At the r2SCAN+U level, CsFeInF6 (No. 5) shows an energy separation between the spin-up and spin-down valence-band maxima of 1.95 eV.
At the r²SCAN level, AgHfF6 (No. 225) shows an energy separation between the spin-up and spin-down valence-band maxima of 0.41 eV.
At the r²SCAN level, CsRbOsF6 (No. 149) shows an energy separation between the spin-up and spin-down valence-band maxima of 0.61 eV.
According to r²SCAN, NaSr4F10 (No. 12) has an energy separation between the spin-up and spin-down valence-band maxima of 0.02 eV.
According to r²SCAN, GdCm(PO4)2 (No. 119) has an energy separation between the spin-up and spin-down valence-band maxima of 0.74 eV.
At the r²SCAN level, Rb6CuF12 (R-3) shows an energy separation between the spin-up and spin-down valence-band maxima of 0.53 eV.
At the r²SCAN level, Cs(BF4)2 (No. 12) shows an energy separation between the spin-up and spin-down valence-band maxima of 0.02 eV.
According to r²SCAN, LiCa4F10 (No. 12) has an energy separation between the spin-up and spin-down valence-band maxima of 0.08 eV.
According to r²SCAN, Ca3F7 (C2/m) has an energy separation between the spin-up and spin-down valence-band maxima of 0.01 eV.